r2SCAN gives Sc in solid solution in hexagonal NbN [P-6m2] (element-rich limits at μi = μi(pure element) or where a vacancy formation energy reaches zero, other compounds neglected) (remark: this method missed its lab check) a Q (V_Nb mechanism, equilibrium, Nb-rich, from the most stable site) of 6.20 eV and a Q (V_Nb mechanism, equilibrium, N-rich, from the most stable site) of 3.54 eV.